Calculations on C on O's site next to Ge on Ga's site in β-Ga2O3 (C2/m) (charge 0, spin 1/2, on the Ga site with 4 O at a mean 1.84 Å and the O site with 3 Ga at a mean 1.87 Å, about C1 symmetry, nucleus: Ga with 3 O at 1.85 to 1.90 Å and 1 C at 1.89 Å, 1.89 Å from the atom with the most spin) with r2SCAN on HSE06 geometries (remark: the isotropic part lacks core polarization; in a test radical the isotropic part was over 25% off the all-electron value) yield an A_iso(⁶⁹Ga) of -181 MHz and an axial hyperfine coupling constant b of ⁶⁹Ga (with A∥ = a + 2b) of 5.74 MHz.